Simulation summary

Within rev-vdW-DF2//r2SCAN+rVV10, the reaction O-H* + GaMe3 → O-GaMe2* + CH4 (first ligand exchange) on hydroxylated monoclinic ZrO2(-111), with 4.5 bridging OH per nm² (1.33 nm² cell) (remark: r2SCAN+rVV10 missed its lab check on barriers) is found to have an activation energy from the adsorbed state of 0.92 eV, an ETS relative to separated reactants of -0.13 eV and a reverse activation energy from the adsorbed products of 0.95 eV.